DFT results

According to r2SCAN+rVV10, TaFr2OCl5 in #107 has a calculated smallest direct gap of 3.18 eV, a bandgap calculated with spin–orbit coupling (SOC) of 3.03 eV and a calculated smallest same-k valence-to-conduction gap with SOC of 3.12 eV.
According to HSE06, C12H16MgO8 in P21/c has a calculated smallest direct gap of 4.66 eV and a bandgap calculated with spin–orbit coupling (SOC) of 4.62 eV.